Computed values

Crystal, Space group, observed, Functional, Remark, Result
Mg4ZrGeO8, I-4, -, MACE-MPA-0+D3(BJ) (machine-learned potential), -, arithmetic mean of the Voigt and Reuss shear moduli 29.11 GPa; Hill-averaged Young's modulus 78.72 GPa; highest Γ-point phonon frequency of the simulation cell 736.6 cm⁻¹; Poisson's ratio (Voigt–Reuss–Hill average) 0.352
SnGe5N8, Pm, -, DFT-PBEsol, -, arithmetic mean of the Voigt and Reuss shear moduli 64.90 GPa; Hill-averaged Young's modulus 169.3 GPa; highest Γ-point phonon frequency of the simulation cell 914.9 cm⁻¹; mixing enthalpy with respect to P63/m Sn3N4 and P63/m Ge3N4 37.66 meV per atom
HgZnS2, Cm, -, MACE-MPA-0+D3(BJ) (machine-learned potential), -, arithmetic mean of the Voigt and Reuss shear moduli 20.26 GPa; Hill-averaged Young's modulus 55.19 GPa; Poisson's ratio (Voigt–Reuss–Hill average) 0.362
Pb2SeS, P4/mmm, -, DFT-PBEsol, -, arithmetic mean of the Voigt and Reuss shear moduli 30.16 GPa; Hill-averaged Young's modulus 76.17 GPa; mixing enthalpy with respect to Fm-3m PbSe and Fm-3m PbS 13.05 meV per atom; Poisson's ratio (Voigt–Reuss–Hill average) 0.263; longitudinal sound speed in the polycrystalline material 3.491 km s⁻¹; isotropic aggregate V_S 1.980 km s⁻¹
AlIn2F9, P-3m1, -, PET-MAD-S 1.6 (machine-learned potential), -, arithmetic mean of the Voigt and Reuss shear moduli 45.25 GPa; Hill-averaged Young's modulus 119.2 GPa; highest Γ-point phonon frequency of the simulation cell 700.1 cm⁻¹; Poisson's ratio (Voigt–Reuss–Hill average) 0.316; longitudinal sound speed in the polycrystalline material 6.638 km s⁻¹; isotropic aggregate V_S 3.440 km s⁻¹
PbAs2O6, P-31m, -, MACE-MPA-0 (machine-learned potential), -, arithmetic mean of the Voigt and Reuss shear moduli 52.52 GPa; Hill-averaged Young's modulus 134.8 GPa; c11 236.1 GPa; c12 93.51 GPa; c13 48.00 GPa; c33 136.3 GPa
IrCoGe2, P21, -, MACE-MPA-0 (machine-learned potential), -, arithmetic mean of the Voigt and Reuss shear moduli 53.98 GPa; Hill-averaged Young's modulus 141.3 GPa
Ag3NbTe3S, R3m, -, PET-OMAD-S (machine-learned potential), -, arithmetic mean of the Voigt and Reuss shear moduli 12.42 GPa; Hill-averaged Young's modulus 31.96 GPa; highest Γ-point phonon frequency of the simulation cell 391.1 cm⁻¹; Poisson's ratio (Voigt–Reuss–Hill average) 0.287; longitudinal sound speed in the polycrystalline material 2.680 km s⁻¹; isotropic aggregate V_S 1.466 km s⁻¹
ScAl2Ga3As6, P31m, -, PET-MAD-S 1.6 (machine-learned potential), -, arithmetic mean of the Voigt and Reuss shear moduli 28.14 GPa; Hill-averaged Young's modulus 73.73 GPa; highest Γ-point phonon frequency of the simulation cell 353.3 cm⁻¹; mixing enthalpy with respect to P3m1 AlGaAs2 and P3m1 ScGaAs2 13.22 meV per atom
BaFeCoAs2, I-4m2, -, MACE-MPA-0 (machine-learned potential), -, arithmetic mean of the Voigt and Reuss shear moduli 33.93 GPa; Hill-averaged Young's modulus 90.15 GPa; c11 143.1 GPa; c12 48.77 GPa; c13 76.18 GPa; c33 101.5 GPa
NbWO4, Cmmm, -, PET-OMAD-S (machine-learned potential), -, arithmetic mean of the Voigt and Reuss shear moduli 114.7 GPa; Hill-averaged Young's modulus 300.4 GPa; Poisson's ratio (Voigt–Reuss–Hill average) 0.310; longitudinal sound speed in the polycrystalline material 7.069 km s⁻¹; isotropic aggregate V_S 3.711 km s⁻¹; θ_D^el 550.2 K
In4GaP5, R3m, -, PET-OMat-S (machine-learned potential), -, arithmetic mean of the Voigt and Reuss shear moduli 32.99 GPa; Hill-averaged Young's modulus 83.69 GPa; c11 108.8 GPa; c12 38.66 GPa; c13 30.86 GPa; c33 123.8 GPa
Zr6CN5, C2/m, -, MACE-MPA-0 (machine-learned potential), -, arithmetic mean of the Voigt and Reuss shear moduli 145.4 GPa; Hill-averaged Young's modulus 365.2 GPa
Ga2Al3As2Sb2P, Cm, -, PET-OMAD-S (machine-learned potential), -, arithmetic mean of the Voigt and Reuss shear moduli 32.22 GPa; Hill-averaged Young's modulus 81.99 GPa; highest Γ-point phonon frequency of the simulation cell 411.4 cm⁻¹; mixing enthalpy with respect to Cm Ga2Al3As2Sb3 and Cm Ga2Al3As2P3 20.48 meV per atom
La2LuScO6, Pm, -, MACE-MPA-0 (machine-learned potential), -, arithmetic mean of the Voigt and Reuss shear moduli 40.14 GPa; Hill-averaged Young's modulus 104.1 GPa; highest Γ-point phonon frequency of the simulation cell 569.0 cm⁻¹; Poisson's ratio (Voigt–Reuss–Hill average) 0.296; longitudinal sound speed in the polycrystalline material 4.826 km s⁻¹; isotropic aggregate V_S 2.596 km s⁻¹
MgAl4, P-1, -, PET-OMAD-S (machine-learned potential), doubtful, arithmetic mean of the Voigt and Reuss shear moduli 32.43 GPa; Hill-averaged Young's modulus 84.47 GPa; Poisson's ratio (Voigt–Reuss–Hill average) 0.302; longitudinal sound speed in the polycrystalline material 6.708 km s⁻¹; isotropic aggregate V_S 3.570 km s⁻¹; θ_D^el 459.5 K
GaAlGeO5, Pc, -, DFT-PBE, -, arithmetic mean of the Voigt and Reuss shear moduli 62.70 GPa; Hill-averaged Young's modulus 158.8 GPa
NaI, F-43m, "NaI (Fm-3m): shear modulus = 8.4 GPa; NaI (NaCl structure, Fm-3m): Young's modulus = 21.85 GPa (polycrystal, 298 K, Voigt-Reuss-Hill average of single-crystal constants, from single-crystal elastic constants)", DFT-PBE, -, arithmetic mean of the Voigt and Reuss shear moduli 2.01 GPa; Hill-averaged Young's modulus 5.67 GPa; c11 12.25 GPa; c12 10.29 GPa; c44 3.22 GPa
In2Ga4As5Sb, Cm, -, DFT-PBEsol, -, arithmetic mean of the Voigt and Reuss shear moduli 32.16 GPa; Hill-averaged Young's modulus 81.79 GPa
Na3Li2ReO6, C2, -, SevenNet-0 (machine-learned potential), -, arithmetic mean of the Voigt and Reuss shear moduli 34.92 GPa; Hill-averaged Young's modulus 88.01 GPa; highest Γ-point phonon frequency of the simulation cell 755.9 cm⁻¹; mixing enthalpy with respect to C2/m Na5ReO6 and C2/m Li5ReO6 16.18 meV per atom; Poisson's ratio (Voigt–Reuss–Hill average) 0.260; longitudinal sound speed in the polycrystalline material 4.890 km s⁻¹
CsSrF3, Pm-3m, -, DFT-PBE, -, arithmetic mean of the Voigt and Reuss shear moduli 19.36 GPa; Hill-averaged Young's modulus 49.78 GPa; c11 82.90 GPa; c12 16.69 GPa; c44 13.30 GPa; Poisson's ratio (Voigt–Reuss–Hill average) 0.286
In4Ga4S3Se5, Pm, -, PET-OMAD-S+D3(BJ) (machine-learned potential), -, arithmetic mean of the Voigt and Reuss shear moduli 17.95 GPa; Hill-averaged Young's modulus 46.27 GPa; Poisson's ratio (Voigt–Reuss–Hill average) 0.289
Mo3Al, Immm, -, SevenNet-l3i5 (machine-learned potential), -, arithmetic mean of the Voigt and Reuss shear moduli 51.34 GPa; Hill-averaged Young's modulus 142.7 GPa; Poisson's ratio (Voigt–Reuss–Hill average) 0.389; longitudinal sound speed in the polycrystalline material 5.814 km s⁻¹; isotropic aggregate V_S 2.476 km s⁻¹; θ_D^el 333.4 K
Fe4Ni, I4/m, -, PET-OMat-S (machine-learned potential), -, arithmetic mean of the Voigt and Reuss shear moduli 62.89 GPa; Hill-averaged Young's modulus 166.6 GPa; c11 242.8 GPa; c12 82.95 GPa; c13 145.1 GPa; c33 194.4 GPa
Cd2HgZn2Se5, Cm, -, Stillinger-Weber (force field), -, arithmetic mean of the Voigt and Reuss shear moduli 27.38 GPa; Hill-averaged Young's modulus 71.05 GPa; highest Γ-point phonon frequency of the simulation cell 318.2 cm⁻¹
GeZnSnO4, Imma, -, SevenNet-0 (machine-learned potential), -, arithmetic mean of the Voigt and Reuss shear moduli 36.76 GPa; Hill-averaged Young's modulus 99.83 GPa; highest Γ-point phonon frequency of the simulation cell 560.2 cm⁻¹
SnSi3Ge4, P-43m, -, DFT-r2SCAN, -, arithmetic mean of the Voigt and Reuss shear moduli 54.32 GPa; Hill-averaged Young's modulus 131.2 GPa; mixing enthalpy with respect to F-43m SiGe and F-43m SnGe 41.83 meV per atom; Poisson's ratio (Voigt–Reuss–Hill average) 0.208; empirically estimated Vickers hardness 8.203 GPa; longitudinal sound speed in the polycrystalline material 5.749 km s⁻¹
In2PAs, R-3m, -, PET-OMat-S (machine-learned potential), -, arithmetic mean of the Voigt and Reuss shear moduli 27.82 GPa; Hill-averaged Young's modulus 72.24 GPa; c11 96.58 GPa; c12 37.55 GPa; c13 45.16 GPa; c33 87.62 GPa
PtBiSb, R3, -, SevenNet-l3i5 (machine-learned potential), -, arithmetic mean of the Voigt and Reuss shear moduli 16.85 GPa; Hill-averaged Young's modulus 47.57 GPa; c11 111.5 GPa; c12 78.42 GPa; c13 78.74 GPa; c33 113.1 GPa
ScGaIn2O6, R3, -, DFT (LDA), -, arithmetic mean of the Voigt and Reuss shear moduli 75.61 GPa; Hill-averaged Young's modulus 200.9 GPa; c11 329.2 GPa; c12 171.7 GPa; c13 131.1 GPa; c33 257.5 GPa
TiMoCoAu, P4mm, -, SevenNet-l3i5 (machine-learned potential), -, arithmetic mean of the Voigt and Reuss shear moduli 35.20 GPa; Hill-averaged Young's modulus 98.46 GPa; c11 197.5 GPa; c12 158.1 GPa; c13 149.3 GPa; c33 166.9 GPa
YNbO4, P21, -, MACE-MPA-0 (machine-learned potential), -, arithmetic mean of the Voigt and Reuss shear moduli 63.23 GPa; Hill-averaged Young's modulus 163.0 GPa; Poisson's ratio (Voigt–Reuss–Hill average) 0.289; longitudinal sound speed in the polycrystalline material 6.266 km s⁻¹; isotropic aggregate V_S 3.413 km s⁻¹; θ_D^el 488.0 K